Simulation summary

With MEAM (force field), we obtain for the (110) surface of CoFe (Pm-3m) (9.9 Å film) a surface formation energy of 2.5 J/m2.